Compound	System	Functional	Remark	Transition level above valence band of amorphous Al2SiO5 (+1/0) [eV]	Transition level below conduction band of amorphous Al2SiO5 (+1/0) [eV]
N at the O site near the GaN(0001) interface with Al2SiO5 on top	0.8 Å into the amorphous Al2SiO5 from interface 1, the Ga face, (0001), of GaN against Al2SiO5, at a site bonded to 2 Al + 1 Ga	DFT-HSE06	one site in one model; a metastable level; not converged with the cell's size; this method missed its lab check	1.58	4.14